Within r²SCAN, Pd2ZrO6 (P-31m) is found to have a bulk modulus B of 217 GPa.
AgAu₂In₂ (P4/mbm, #127) was studied in r²SCAN, where its bare Drude plasma energy equals 7.27 eV, its lowest bare plasma energy over all polarisations equals 6.39 eV, its first (lowest) plasmon energy equals 10.10 eV, its quasi-static Q_LSPR (−ε1/ε2) at 633 nm equals 1.6, its αs (opaque sample) equals 16 % and its VLT (10 nm film) equals 22 %.
Within r²SCAN, HfPd₉Cu₂ (P4/mmm, #123) is found to have a density of states at the Fermi level with spin-orbit coupling of 0.78 per eV per atom.
YbRh2SiP (I4mm) was studied in r²SCAN, where its width of the hyperbolic region equals 0.00 eV and its average interband ε₂ between 800 and 2500 nm equals 37.
Within r²SCAN, Y₃Mg₃Pd₂Zn (P6̄2m, #189) is found to have an interband ε2 at 0.5 eV of 83, an interband ε2 at 0.75 eV of 56, an interband ε2 at 1 eV of 35, an interband ε2 at 1.25 eV of 25, an interband ε2 at 1.5 eV of 20 and an interband ε2 at 2 eV of 17.
Within r2SCAN+U, Sr₃ZrV₂O₉ (C2, #5) is found to have a distance to the convex hull of 20 meV/atom and a calculated density of 5.37 g/cm^3.
Within r²SCAN, Sc3TiRh4 (P4/mmm) is found to have an interband ε2 at 0.5 eV of 88, an interband ε2 at 0.75 eV of 52, an interband ε2 at 1 eV of 31, an interband ε2 at 1.25 eV of 22, an interband ε2 at 1.5 eV of 18 and an interband ε2 at 2 eV of 12.
Within r²SCAN, La₂Pt₃ (Fdd2, #43) is found to have a ΔHf of -1.16 eV/atom.
Within r²SCAN, Ba₃BiRuIrO₉ (Cc, #9) is found to have an average electron effective mass of 21.00 m0.
Fe4PdPt15 (P4/mmm) was studied in r²SCAN, where its density of states at the Fermi level with spin-orbit coupling equals 0.81 per eV per atom.
Within r²SCAN, Hf₄Al₃ (P6/mmm, #191) is found to have a single-crystal elastic constant C11 of 271 GPa, a single-crystal elastic constant C12 of 49.5 GPa, a single-crystal elastic constant C13 of 58.5 GPa, a single-crystal elastic constant C33 of 231 GPa and a single-crystal elastic constant C44 of 91.2 GPa.
K₂PuOs₃O₁₂ (C2, #5) was studied in r²SCAN, where its density of states at the Fermi level with spin-orbit coupling equals 0.38 per eV per atom.
Within r²SCAN, Y2NiP (Amm2) is found to have a bare Drude plasma energy of 2.82 eV, a lowest bare plasma energy over all polarisations of 1.94 eV, a first (lowest) plasmon energy of 14.97 eV, an αs (opaque sample) of 53 %, a VLT (10 nm film) of 28 % and a width of the hyperbolic region of 0.00 eV.
Within r²SCAN, RhPtZn6 (Fmmm) is found to have a Rh-4d N(EF) per eV per Rh atom of 0.51, a Pt-5d N(EF) per eV per Pt atom of 0.20 and a Zn-3d N(EF) per eV per Zn atom of 0.009.
RbLiCrCl₆ (C2, #5) was studied in r2SCAN+U+rVV10, where its V/N equals 27.1 Å³ per atom.
Pb₃(AsO₄)Br₃ (R3m, #160) was studied in r2SCAN shifted to the HSE06 gap with spin–orbit coupling, where its photon energy hν at the 1 per micron onset of direct absorption equals 3.89 eV, its calculated absorption edge offset above Eg equals 0.08 eV, its photon energy hν at the 10 per micron onset of direct absorption equals 4.18 eV, its α_direct at λ = 589 nm equals 0.00 per μm and its photovoltaic efficiency limit of a 0.5 μm film from direct optical transitions equals 0.1 %.
Within r²SCAN, Ga₁₂Al₆Ge (R3̄, #148) is found to have a Vzz(Al) of 1.51 ×10²¹ V/m², an asymmetry parameter of the electric field gradient at Al of 0.52, a magnitude of e²qQ/h at the Al site of 5.36 MHz, a highest-frequency Al NQR line of 1.53 MHz, a Vzz(Ge) of 4.61 ×10²¹ V/m² and an asymmetry parameter of the electric field gradient at Ge of 0.00.
Within r²SCAN, RhPd₂Ag (R3̄m, #166) is found to have a mean net atomic charge of Rh from Bader analysis of 0.08 e, a mean net atomic charge of Pd from Bader analysis of -0.08 e and a mean net atomic charge of Ag from Bader analysis of 0.09 e.
GaZr₄S₈ (R3̄m, #166) was studied in r2SCAN+rVV10, where its ρλ figure of merit along the worst transport axis equals 159 ×10⁻¹⁶ Ω m².
Within r2SCAN+U+rVV10, Rb₃Cu₂Br₇ (Ccce, #68) is found to have a first-neighbor distance r(Cu–Br) of 2.39 Å and a first-neighbor distance r(Rb–Br) of 3.39 Å.
La₂RuAl₃ (R3̄m, #166) was studied in r²SCAN, where its real part of the dielectric function at 633 nm equals -3.4 and its imaginary part of the dielectric function at 633 nm equals 24.
Within r²SCAN, PdPtAgBi (F4̄3m, #216) is found to have a bare Drude plasma energy of 5.47 eV, a first (lowest) plasmon energy of 11.44 eV, an αs (opaque sample) of 41 %, a VLT (10 nm film) of 25 % and an average interband ε₂ between 800 and 2500 nm of 32.
Within r²SCAN, Sc₄GeSiN (Cmcm, #63) is found to have a Vzz(Ge) of -3.99 ×10²¹ V/m², an asymmetry parameter of the electric field gradient at Ge of 0.01, a magnitude of e²qQ/h at the Ge site of 18.9 MHz, a highest-frequency Ge NQR line of 3.15 MHz, a Vzz(Si) of -1.58 ×10²¹ V/m² and an asymmetry parameter of the electric field gradient at Si of 0.03.
TlBrF₂ (C2/m, #12) was studied in r2SCAN+rVV10, where its me* (3° from [101]) equals 0.26 m0, its electron effective mass along b equals 0.41 m0 and its me* (9° from [101̄]) equals 0.72 m0.